First-principles data

Formula & Symmetry & Method & Enthalpy of formation [eV per atom] & measured \\
\hline
MoO3 & Pbcn & HSE06 & -1.88 & MoO3 (Pnma): formation enthalpy = -755 kJ/mol (298 K) \\
monoclinic TiW$_4$ & C2/m, #12 & r2SCAN & -0.06 & - \\
HfZr3N2 & Amm2 & r2SCAN & -1.37 & - \\
tetragonal AgCuGeTe$_4$Zn & I$\bar{4}$, #82 & HSE06 & -0.30 & - \\
Sr2Ti6O11N2 & C2/m & r2SCANh & -3.11 & - \\
Sc3Te2Se2 & C2/m & r2SCAN+rVV10 & -1.70 & - \\
tetragonal Ag$_2$AsNaSe$_4$ & I$\bar{4}$2m, #121 & r2SCAN+rVV10 & -0.32 & - \\
monoclinic KN$_4$Sr & C2/m, #12 & r2SCAN+rVV10 & -0.47 & - \\
monoclinic Ba$_2$CuO$_6$Te & C2/m, #12 & r2SCAN+U & -2.10 & - \\
CaV4S8 & Cm & r2SCAN & -1.31 & - \\
rhombohedral C$_5$ScTa$_4$ & R$\bar{3}$m, #166 & r2SCAN & -0.75 & - \\
cubic ordered Sr$_{0.75}$Ca$_{0.25}$O & Pm$\bar{3}$m, #221 & r2SCAN & -3.00 & - \\